Q: What does r2SCAN ΔSCF on r2SCAN+rVV10 geometries give for an S atom (in F3S, which has no bond to the surface; bonded to 3 F) of reacted SF6 (split into F3S (with no bond to the surface), 2 × F (on In) and F (on P)) on clean InP(110) (adsorbate coverage of 0.68 per nm²) (remark: not checked against measurements; other products may be lower)?
A: The initial-state part of the S 2p3/2 shift (relative to S bonded to 6 F in gaseous SF6) is -2.79 eV.

Task: estimate the r2SCAN ΔSCF on r2SCAN+rVV10 geometries result for an S atom (in SH; bonded to H, and to 2 La of the surface; accepting an H bond from O) of the adsorbed product of the step OH* + H2S → SH* + H2O on hydroxylated h-La2O3(0001) with 10.0 OH nm⁻² (adsorbate coverage of 0.83 per nm²) (remark: not checked against measurements; one of several forms of this termination; the surface is metastable, as it has a lower form; the product may have lower forms).
Answer: initial-state part of the S 2p3/2 shift (relative to S bonded to 2 H in gaseous H2S) -2.47 eV